Calculated properties

orthorhombic Co2Ge (Pnma); PET-OMat-S (machine-learned potential); cell volume per atom 11.6 Å³/atom
rhombohedral AlInS3 (R3c); r²SCAN+rVV10; polycrystalline longitudinal sound velocity 6.053 km s⁻¹; v_t (polycrystal) 3.210 km s⁻¹; Debye temperature from elastic constants 397.8 K